Calculated properties

## amorphous In-Zn-O with In:Zn = 1:1, In atom (bonded to 5 O; 3.51 Å from the defect) at an O vacancy (charge 0; the missing O was bonded to 1 In and 3 Zn; nearest metals Zn at 1.5 Å, Zn at 1.7 Å, Zn at 1.7 Å, Zn at 2.7 Å and In at 3.0 Å)
r2SCAN results
remark: not checked against measurements; a learned potential made the glass; it may ionize in a larger cell; includes a lasting rearrangement of the glass; with the core hole its sign may differ
initial-state In 1s binding-energy shift (relative to its element's mean in the defect-free film): -0.15 eV
initial-state In 1s binding-energy shift (relative to the same atom without the defect): -0.19 eV

## a-InGaZnO (In:Ga:Zn = 1:3:2), In atom (with a share of the trapped electrons; neighbours O at 2.07, 2.17 and 2.24 Å; nearest metal In at 2.91 Å; 1.82 Å from the defect) at an O vacancy (charge 0; the missing O was bonded to 2 In, 1 Ga and 1 Zn; nearest metals In at 1.8 Å, In at 1.9 Å, Ga at 2.2 Å, Zn at 2.5 Å and Ga at 3.6 Å)
r2SCAN results
remark: not checked against measurements; a learned potential made the glass; with the core hole its sign may differ
initial-state In 1s binding-energy shift (relative to its element's mean in the defect-free film): 0.22 eV
initial-state In 1s binding-energy shift (relative to the same atom without the defect): -0.03 eV

## amorphous In-Ga-O with In:Ga = 1:1, In atom (bonded to 6 O; 3.39 Å from the defect) at interstitial H (charge +1; as a hydroxyl; nearest metals In at 2.7 Å, In at 2.7 Å, In at 2.7 Å, Ga at 3.0 Å and In at 3.3 Å)
r2SCAN results
remark: not checked against measurements; a learned potential made the glass; without the cell's charged background, about 0.2 eV higher per unit of positive charge; with the core hole its sign may differ
initial-state In 1s binding-energy shift (relative to its element's mean in the defect-free film): -0.24 eV
initial-state In 1s binding-energy shift (relative to the same atom without the defect): -0.10 eV

## amorphous In-Ga-Zn oxide (In:Ga:Zn = 2:1:1), In atom (bonded to 5 O; 3.83 Å from the defect) at an O vacancy holding one H (charge +1; as H on metal; the missing O was bonded to 1 In, 1 Ga and 1 Zn; nearest metals Ga at 1.7 Å, Zn at 2.1 Å, In at 2.1 Å, In at 3.6 Å and In at 3.8 Å)
r2SCAN results
remark: not checked against measurements; a learned potential made the glass; without the cell's charged background, about 0.2 eV higher per unit of positive charge; with the core hole its sign may differ
initial-state In 1s binding-energy shift (relative to its element's mean in the defect-free film): -0.01 eV
initial-state In 1s binding-energy shift (relative to the same atom without the defect): 0.03 eV

## amorphous In-Ga-Zn oxide (In:Ga:Zn = 3:1:2), In atom (bonded to 5 O; to 4 O without the defect; 3.76 Å from the defect) at interstitial H (charge -1; as H on metal; nearest metals Ga at 1.6 Å, In at 2.2 Å, Zn at 3.2 Å, Zn at 3.3 Å and Zn at 3.3 Å)
r2SCAN results
remark: not checked against measurements; a learned potential made the glass; usually not the lowest form at this charge; without the cell's charged background, about 0.2 eV higher per unit of positive charge; with the core hole its sign may differ
initial-state In 1s binding-energy shift (relative to its element's mean in the defect-free film): 0.01 eV
initial-state In 1s binding-energy shift (relative to the same atom without the defect): -0.05 eV

## amorphous In-Ga-Zn oxide (In:Ga:Zn = 3:2:1), In atom (bonded to 6 O; 3.82 Å from the defect) at interstitial H (charge -1; as a hydroxyl; nearest metals Zn at 2.5 Å, Ga at 2.5 Å, In at 2.7 Å, In at 2.8 Å and Ga at 3.0 Å)
r2SCAN results
remark: not checked against measurements; a learned potential made the glass; metals trap two of the electrons, and in HSE06 such forms are almost never as stable as charge +1; without the cell's charged background, about 0.2 eV higher per unit of positive charge; with the core hole its sign may differ
initial-state In 1s binding-energy shift (relative to its element's mean in the defect-free film): 0.06 eV
initial-state In 1s binding-energy shift (relative to the same atom without the defect): 0.04 eV

## a-InGaZnO (In:Ga:Zn = 10:1:1), In atom (bonded to 5 O; 2.95 Å from the defect) at interstitial H (charge -1; as H on metal; nearest metals In at 1.8 Å, In at 2.1 Å, In at 2.9 Å, In at 2.9 Å and In at 3.2 Å)
r2SCAN results
remark: not checked against measurements; a learned potential made the glass; usually not the lowest form at this charge; without the cell's charged background, about 0.2 eV higher per unit of positive charge; with the core hole its sign may differ
initial-state In 1s binding-energy shift (relative to its element's mean in the defect-free film): -0.33 eV
initial-state In 1s binding-energy shift (relative to the same atom without the defect): 0.03 eV

## InGaZnO₄ in a low-density amorphous state at 5.53 g/cm³, In atom (bonded to 6 O; 2.79 Å from the defect) at an O vacancy holding one H (charge -1; as H on metal; the missing O was bonded to 2 In, 1 Ga and 1 Zn; nearest metals Zn at 1.9 Å, Ga at 2.0 Å, In at 2.6 Å, In at 2.8 Å and Ga at 3.2 Å)
r2SCAN results
remark: not checked against measurements; a learned potential made the glass; metals trap two of the electrons, and in HSE06 such forms are almost never as stable as charge +1; without the cell's charged background, about 0.2 eV higher per unit of positive charge; with the core hole its sign may differ
initial-state In 1s binding-energy shift (relative to its element's mean in the defect-free film): 0.25 eV
initial-state In 1s binding-energy shift (relative to the same atom without the defect): 0.07 eV

## a-InGaZnO (In:Ga:Zn = 3:1:1), In atom (bonded to 6 O; to 5 O without the defect; 3.04 Å from the defect) at interstitial H (charge -1; as H on metal; nearest metals In at 1.8 Å, Ga at 1.9 Å, In at 2.8 Å, In at 3.0 Å and In at 3.2 Å)
r2SCAN results
remark: not checked against measurements; a learned potential made the glass; usually not the lowest form at this charge; without the cell's charged background, about 0.2 eV higher per unit of positive charge; with the core hole its sign may differ
initial-state In 1s binding-energy shift (relative to its element's mean in the defect-free film): -0.29 eV
initial-state In 1s binding-energy shift (relative to the same atom without the defect): 0.04 eV

## amorphous In-Ga oxide (In:Ga = 3:1), In atom (bonded to 5 O; to 6 O without the defect; 3.80 Å from the defect) at an O vacancy holding two H (charge +2; as one H on metal and a hydroxyl; the missing O was bonded to 1 In and 2 Ga; nearest metals In at 1.8 Å, Ga at 1.8 Å, Ga at 2.7 Å, Ga at 2.9 Å and Ga at 3.5 Å)
r2SCAN results
remark: not checked against measurements; a learned potential made the glass; without the cell's charged background, about 0.2 eV higher per unit of positive charge; with the core hole its sign may differ
initial-state In 1s binding-energy shift (relative to its element's mean in the defect-free film): -0.35 eV
initial-state In 1s binding-energy shift (relative to the same atom without the defect): -0.03 eV

## a-InGaZnO (In:Ga:Zn = 1:4:1), In atom (with a share of the trapped electrons; neighbours O at 2.08, 2.16, 2.35 and 2.42 Å; nearest metal Ga at 2.67 Å; 1.68 Å from the defect) at an O vacancy (charge 0; the missing O was bonded to 1 In and 1 Ga; nearest metals Ga at 1.6 Å, In at 1.7 Å, Ga at 2.8 Å, Zn at 3.0 Å and Ga at 3.7 Å)
r2SCAN results
remark: not checked against measurements; a learned potential made the glass; with the core hole its sign may differ
initial-state In 1s binding-energy shift (relative to its element's mean in the defect-free film): 0.16 eV
initial-state In 1s binding-energy shift (relative to the same atom without the defect): 0.47 eV

## a-InGaZnO (In:Ga:Zn = 5:1:3), In atom (with a share of the trapped electrons; neighbours O at 2.10, 2.21, 2.27, 2.30 and 2.36 Å; nearest metal In at 2.75 Å; 2.64 Å from the defect) at interstitial H (charge -1; as a hydroxyl; nearest metals Zn at 2.6 Å, In at 2.6 Å, Zn at 3.0 Å, In at 3.0 Å and In at 3.2 Å)
r2SCAN results
remark: not checked against measurements; a learned potential made the glass; it may ionize in a larger cell; metals trap two of the electrons, and in HSE06 such forms are almost never as stable as charge +1; includes a lasting rearrangement of the glass; without the cell's charged background, about 0.2 eV higher per unit of positive charge; with the core hole its sign may differ
initial-state In 1s binding-energy shift (relative to its element's mean in the defect-free film): 0.13 eV
initial-state In 1s binding-energy shift (relative to the same atom without the defect): 0.44 eV

## amorphous In-Ga-Zn oxide (In:Ga:Zn = 5:1:6), In atom (bonded to 5 O; to 6 O without the defect; 3.44 Å from the defect) at an O vacancy (charge +2; the missing O was bonded to 1 In, 1 Ga and 1 Zn; nearest metals Zn at 2.4 Å, Ga at 2.7 Å, In at 2.8 Å, Zn at 3.2 Å and Zn at 3.3 Å)
r2SCAN results
remark: not checked against measurements; a learned potential made the glass; without the cell's charged background, about 0.2 eV higher per unit of positive charge; with the core hole its sign may differ
initial-state In 1s binding-energy shift (relative to its element's mean in the defect-free film): -0.17 eV
initial-state In 1s binding-energy shift (relative to the same atom without the defect): -0.18 eV

## amorphous In-Zn oxide (In:Zn = 2:1), In atom (bonded to 4 O; to 5 O without the defect; 2.64 Å from the defect) at an O vacancy holding one H (charge +1; as H on metal; the missing O was bonded to 3 In and 1 Zn; nearest metals Zn at 1.8 Å, In at 2.1 Å, In at 2.3 Å, In at 2.6 Å and In at 3.4 Å)
r2SCAN results
remark: not checked against measurements; a learned potential made the glass; without the cell's charged background, about 0.2 eV higher per unit of positive charge; with the core hole its sign may differ
initial-state In 1s binding-energy shift (relative to its element's mean in the defect-free film): 0.38 eV
initial-state In 1s binding-energy shift (relative to the same atom without the defect): 0.50 eV

## amorphous In-Zn-O with In:Zn = 1:3, In atom (bonded to 5 O; 2.89 Å from the defect) at interstitial H (charge -1; as a hydroxyl; nearest metals Zn at 2.4 Å, Zn at 2.5 Å, Zn at 2.6 Å, Zn at 2.6 Å and Zn at 2.7 Å)
r2SCAN results
remark: not checked against measurements; a learned potential made the glass; it may ionize in a larger cell; metals trap two of the electrons, and in HSE06 such forms are almost never as stable as charge +1; without the cell's charged background, about 0.2 eV higher per unit of positive charge; with the core hole its sign may differ
initial-state In 1s binding-energy shift (relative to its element's mean in the defect-free film): 0.33 eV
initial-state In 1s binding-energy shift (relative to the same atom without the defect): -0.10 eV

## a-InGaZnO (In:Ga:Zn = 1:2:1), In atom (neighbours O at 2.13, 2.14, 2.18, 2.21, 2.21 and 2.46 Å; nearest metal Zn at 3.22 Å; 2.63 Å from the defect) at interstitial H (charge +1; as a hydroxyl; nearest metals Zn at 2.4 Å, In at 2.6 Å, In at 2.6 Å, Ga at 2.9 Å and Ga at 3.0 Å)
r2SCAN results
remark: not checked against measurements; a learned potential made the glass; without the cell's charged background, about 0.2 eV higher per unit of positive charge; with the core hole its sign may differ
initial-state In 1s binding-energy shift (relative to its element's mean in the defect-free film): 0.31 eV
initial-state In 1s binding-energy shift (relative to the same atom without the defect): 0.41 eV